formula & space group & method & mean electron effective mass [m_e] \\
\hline
LaHS$_2$ & P2$_1$/m, monoclinic & HSEsol & 1.53 \\